{"compound": "monoclinic Zr-Ni compound ZrNi4", "space_group": "C2/m, monoclinic", "method": "r²SCAN", "Fermi-level density of states [per eV per atom]": 0.90}
{"compound": "orthorhombic cadmium phosphide (CdP3)", "space_group": "Pmmn, orthorhombic", "method": "r²SCAN", "reflectance dip wavelength [nm]": 560, "reflectance at the dip [%]": 27}
{"compound": "monoclinic AsSSb2Y4", "space_group": "P2/m, monoclinic", "method": "r²SCAN+rVV10", "V_zz(As) [×10²¹ V/m²]": -1.82, "(V_xx − V_yy)/V_zz at the As site": 0.98, "As quadrupolar coupling constant C_Q (absolute value) [MHz]": 13.7, "highest pure quadrupole resonance frequency of arsenic [MHz]": 7.88, "V_zz(S) [×10²¹ V/m²]": -1.19, "(V_xx − V_yy)/V_zz at the S site": 0.97}
{"compound": "NbTeBr3", "space_group": "P2/c", "method": "r²SCAN+rVV10", "stiffness coefficient c44 [GPa]": 9.2, "stiffness coefficient c55 [GPa]": 9.3, "stiffness coefficient c66 [GPa]": 1.2, "stiffness coefficient c15 [GPa]": -1.0, "stiffness coefficient c25 [GPa]": -0.3, "stiffness coefficient c35 [GPa]": -5.0}
{"compound": "monoclinic Ta-W-Mo compound Ta4W3Mo4", "space_group": "C2/m, monoclinic", "method": "r²SCAN", "Fermi-level density of states [per eV per atom]": 0.44}
{"compound": "monoclinic Cu2H3O10RbSe2", "space_group": "C2/m, monoclinic", "method": "r²SCAN", "density-of-states mass of conduction electrons [m₀]": 16, "effective DOS N_c (T = 300 K) [cm⁻³]": 1.6e+21, "spacing of the two lowest conduction bands in the spin channel of the CBM [eV]": 1.74, "effective hole mass [m₀]": 6.1, "valence band DOS mass [m₀]": 6.9, "effective density of states for holes at T = 300 K [cm⁻³]": 4.5e+20}
{"compound": "orthorhombic Cr-Rh-Sn compound Cr5Rh6Sn", "space_group": "Immm, orthorhombic", "method": "r²SCAN", "electronic density of states N(E_F) with SO coupling [per eV per atom]": 0.83}
{"compound": "YAgBi2S5", "space_group": "Cmc21", "method": "r²SCAN+rVV10", "in-plane effective electron mass m*_e,∥ [m₀]": 0.30, "density-of-states mass of conduction electrons [m₀]": 0.37, "effective DOS N_c (T = 300 K) [cm⁻³]": 5.6e+18, "energy separation to the next conduction band [eV]": 0.33, "effective hole mass [m₀]": 0.99, "in-plane effective mass of holes [m₀]": 0.67}
{"compound": "orthorhombic magnesium aluminum fluoride (MgAlF5)", "space_group": "Immm, orthorhombic", "method": "HSE06", "computed band gap E_g [eV]": 9.35}
{"compound": "cubic Zr-Co-Ag compound ZrCo4Ag", "space_group": "F-43m, cubic", "method": "r²SCAN", "reflectance dip wavelength [nm]": 400, "reflectance at the dip [%]": 50}
{"compound": "monoclinic Mn-Rh-Pt compound MnRh8Pt2", "space_group": "C2/m, monoclinic", "method": "r²SCAN", "largest spin magnetic moment in an atom-centered sphere [Bohr magnetons]": 3.71}
{"compound": "rhombohedral magnesium silver antimonide (MgAg4Sb2)", "space_group": "R-3m, rhombohedral", "method": "r²SCAN", "unscreened plasma frequency [eV]": 3.37, "Fermi-surface rms average of v_F [×10⁵ m/s]": 6.66, "resistivity–mean free path product (ρλ) [×10⁻¹⁶ Ω m²]": 32.1, "lowest plasma frequency ω_p [eV]": 3.05, "highest plasma frequency ω_p in any direction [eV]": 3.93, "ρλ along the most favorable axis [×10⁻¹⁶ Ω m²]": 28.0}
{"compound": "monoclinic Ba6Br3NPt2", "space_group": "C2/m, monoclinic", "method": "r²SCAN+rVV10", "V_zz(N) [×10²¹ V/m²]": 0.60, "(V_xx − V_yy)/V_zz at the N site": 0.06, "N quadrupolar coupling constant C_Q (absolute value) [MHz]": 0.295, "highest pure quadrupole resonance frequency of nitrogen [MHz]": 0.226}
{"compound": "Ba2GdFeO6", "space_group": "Fm-3m", "method": "r²SCAN+U shifted to the HSE06 gap", "direct absorption coefficient at 589 nm [per μm]": 11, "ideal solar conversion efficiency of a 0.5 micron thick PV cell without phonon-assisted absorption [%]": 22.0}
{"compound": "BiAlCrO6", "space_group": "P42nm", "method": "r²SCAN", "stiffness coefficient c11 [GPa]": 274, "stiffness coefficient c12 [GPa]": 172, "stiffness coefficient c13 [GPa]": 148, "stiffness coefficient c33 [GPa]": 418, "stiffness coefficient c44 [GPa]": 66.6, "stiffness coefficient c66 [GPa]": 204}
{"compound": "NbPt4", "space_group": "Imma", "method": "r²SCAN", "Fermi-level density of states [per eV per atom]": 0.38}
{"compound": "tetragonal Ge2SbY5", "space_group": "I4/mcm, tetragonal", "method": "r²SCAN", "shear modulus of elasticity [GPa]": 38.7, "E [GPa]": 96.9, "Poisson ratio": 0.25, "crystal density [g cm⁻³]": 5.63, "bulk modulus (K) [GPa]": 65.2, "universal elastic anisotropy index": 0.26}
{"compound": "monoclinic IrLa4SSe2", "space_group": "P2/m, monoclinic", "method": "r²SCAN+rVV10", "ε_1 at 633 nm": 4.0, "imaginary dielectric function ε_2(633 nm)": 3.7}
{"compound": "monoclinic manganese titanium selenide (MnTi2Se4)", "space_group": "C2/m, monoclinic", "method": "r²SCAN", "stiffness coefficient c46 [GPa]": 0.6}
{"compound": "orthorhombic Y-Pd-Ga compound YPdGa", "space_group": "Pnma, orthorhombic", "method": "r²SCAN", "B_0 [GPa]": 103}
{"compound": "tetragonal chromium titanium fluoride (CrTiF6)", "space_group": "I4/mmm, tetragonal", "method": "r²SCAN+U", "distance between the nearest titanium and fluorine atoms [Å]": 1.85, "distance between the nearest chromium and fluorine atoms [Å]": 1.99}
{"compound": "rhombohedral Sc-Pt-Ag-Au compound Sc4Pt2AgAu", "space_group": "R-3m, rhombohedral", "method": "r²SCAN", "reflectance dip wavelength [nm]": 460, "reflectance at the dip [%]": 22}
{"compound": "orthorhombic Fe-Co-Ir compound Fe3Co2Ir", "space_group": "Cmmm, orthorhombic", "method": "r²SCAN", "avg. Bader vol. (Fe) [Å3]": 10.5, "avg. Bader vol. (Co) [Å3]": 11.9, "avg. Bader vol. (Ir) [Å3]": 18.1}
{"compound": "Cs2VPoSe2", "space_group": "C2/m", "method": "r²SCAN+rVV10", "density-of-states mass of conduction electrons [m₀]": 2.5, "effective DOS N_c (T = 300 K) [cm⁻³]": 1e+20, "spacing of the two lowest conduction bands in the spin channel of the CBM [eV]": 0.06, "effective hole mass [m₀]": 8.2, "valence band DOS mass [m₀]": 7.9, "effective density of states for holes at T = 300 K [cm⁻³]": 5.5e+20}
{"compound": "monoclinic cesium neptunium tin telluride (Cs3NpSn2Te6)", "space_group": "C2/m, monoclinic", "method": "r²SCAN+rVV10", "Fermi-level density of states [per eV per atom]": 0.41}
{"compound": "monoclinic hafnium rhodium germanide (Hf3RhGe3)", "space_group": "C2/m, monoclinic", "method": "r²SCAN", "resistivity–mean free path product along the worst axis [×10⁻¹⁶ Ω m²]": 33.8}
{"compound": "orthorhombic InPdPt2Sn2Y3", "space_group": "Amm2, orthorhombic", "method": "r²SCAN", "Fermi-level density of states [per eV per atom]": 0.36}
{"compound": "Ca2Pd4GaSn3", "space_group": "P-4m2", "method": "r²SCAN", "5s-projected electron count per Sn site in the occupied bands": 1.5, "band center ε_5s − E_F of occupied Sn states [eV]": -7.68, "5p-projected electron count per Sn site in the occupied bands": 3.0, "band center ε_5p − E_F of occupied Sn states [eV]": -2.89}
{"compound": "half-Heusler CoSnV", "method": "r²SCAN shifted to the HSE06 gap", "direct absorption coefficient at 589 nm [per μm]": 120, "ideal solar conversion efficiency of a 0.5 micron thick PV cell without phonon-assisted absorption [%]": 17.9}
{"compound": "orthorhombic magnesium scandium zirconium sulfide (MgScZrS4)", "space_group": "Imma, orthorhombic", "method": "r²SCAN", "ratio of absorption cross-section to particle volume for a small sphere suspended in water at wavelengths of 400 to 700 nm [μm²/μm³]": 1.8, "ratio of absorption cross-section to particle volume for a small sphere suspended in water at wavelengths of 700 to 1350 nm [μm²/μm³]": 13}
{"compound": "tetragonal CuK2O7P2", "space_group": "P-42_1m, tetragonal", "method": "HSE06", "max. abs. magnetic moment per Cu atom (within atomic spheres) [Bohr magnetons]": 0.77}
{"compound": "SrAgBr6", "space_group": "P-1", "method": "r²SCAN+rVV10 shifted to the HSE06 gap", "computed onset energy in excess of the band gap E_g [eV]": 0.11, "energy at which direct absorption first reaches 10 per micrometre [eV]": 1.14, "direct absorption coefficient at 589 nm [per μm]": 22, "ideal solar conversion efficiency of a 0.5 micron thick PV cell without phonon-assisted absorption [%]": 24.0}